When NaBiS2(11-20) surface (R-3m) (8.0 Å film) is calculated with HSE06@PBE, the electron affinity is 2.7 eV. When the (11-20) surface of CdHgSSe (P3m1) (8.4 Å film) is calculated with GGA-PBE, the electron affinity is 4.3 eV. We ran HSE06@PBE on a sheet of BN (P-6m2) (2 layers) (remark: doubtful) and found that its electron affinity is 1.0 eV. Measurements on BN (cubic, F-43m) find an electron affinity of -0.3 eV. We ran optB88-vdW on a sheet of HfZrS4 (C2/m) (2 layers) and found that its electron affinity is 5.6 eV. When antifluorite Li2S(1 1 1) surface (9.9 Å film) is calculated with HSE03, the electron affinity is 1.1 eV. We ran PBE+D3(BJ) on a sheet of BiSb3Te6 (Cm) (2 layers) and found that its electron affinity is 4.3 eV. We ran PBE+D3(BJ) on BAlN2(11-20) surface (P3m1) (5.7 Å film) and found that its electron affinity is 2.8 eV. When a (0 1 0) slab of sinoite (Si2N2O) (8.3 Å film) is calculated with r²SCAN, the electron affinity is 3.2 eV. When CdS(11-20) surface (P63/mmc) (11.5 Å film) is calculated with HSEsol, the electron affinity is 4.6 eV. In experiments on CdS (P63mc), the electron affinity is 4.5 eV (n-type). When monoclinic AlNbO4(1 0 0) surface (5.8 Å film) is calculated with GGA-PBEsol, the electron affinity is 3.9 eV. We ran LDA on a sheet of 3R-MoS2 (R3m) (2 layers) (remark: doubtful) and found that its electron affinity is 4.4 eV. In the lab, MoS2 (P63/mmc) shows an electron affinity of 4 eV. We ran r2SCAN+D3(BJ) on a sheet of In3Se2S (Cm) (1 layer) (remark: doubtful) and found that its electron affinity is 4.3 eV. We ran PBE+D3 on thortveitite-type Cd2As2O7(1 1 0) surface (5.5 Å film) (remark: doubtful: the cell's symmetry or starting geometry may have kept it from a lower structure) and found that its electron affinity is 5.4 eV. When KY2AgO4(0 1 0) surface (C2/m) (3.4 Å film) is calculated with GGA-PBE, the electron affinity is 1.7 eV. When the (010) surface of Nb2O5 (Pmmn) (6.4 Å film) is calculated with GGA-PBEsol, the electron affinity is 3.9 eV. As measured, Nb2O5 (phase not stated) has an electron affinity of 4.33 eV. We ran GGA-PBE on a sheet of B2CS (remark: doubtful) and found that its electron affinity is 3.3 eV. We ran HSE06@PBE on CsRbCl2(10-10) surface (P-3m1) (4.0 Å film) and found that its electron affinity is 1.3 eV. We ran r2SCAN+D3(BJ) on a sheet of InS (P-6m2) (3 layers) and found that its electron affinity is 4.6 eV. When a sheet of PtZnO2 (P4/nmm) (2 layers) is calculated with HSE06@PBE, the electron affinity is 4.6 eV. We ran GGA-PBEsol on corundum-type Ga2O3(0001) surface (4.5 Å film) and found that its electron affinity is 3.8 eV. Experiment gives Ga2O3 (β) an electron affinity of 4 eV (bulk). When ZnGeN2(11-20) surface (R3m) (6.4 Å film) is calculated with HSE, the electron affinity is 4.7 eV. When 4H-Ge(0001) surface (P63/mmc) (13.3 Å film, hydrogen-capped) is calculated with GGA-PBE, the electron affinity is 4.3 eV. When Ga4AlAs5(1 0 0) surface (I-4) (9.1 Å film) is calculated with GGA-PBE, the electron affinity is 3.6 eV. When β-Sn3N4(0001) surface (6.9 Å film) is calculated with GGA-PBEsol, the electron affinity is 5.6 eV. When PbI2(0 0 1) surface (P42/mnm) (11.8 Å film) is calculated with LDA, the electron affinity is 4.3 eV. We ran HSE on a sheet of MgCdCl4 (C2/m) (3 layers) and found that its electron affinity is 3.4 eV. When YSc2N3(0 0 1) surface (Cmcm) (4.7 Å film) is calculated with B3LYP, the electron affinity is 1.6 eV. We ran r²SCAN on AlBNP(11-20) surface (P3m1) (7.9 Å film) and found that its electron affinity is 3.2 eV. We ran HSE03 on wolframite-type ScTaO4(0 0 1) surface (10.1 Å film) and found that its electron affinity is 3.0 eV. We ran HSEsol on α-PbO2-type TiO2(1 0 0) surface (6.8 Å film) and found that its electron affinity is 4.9 eV. When TiO2 (phase not stated) is measured, the electron affinity is 3.9 eV. We ran HSE03 on AlBiO3(11-20) surface (R-3) (7.6 Å film) and found that its electron affinity is 3.1 eV. When a sheet of β-GaS (2 layers) is calculated with revPBE+D3, the electron affinity is 3.6 eV.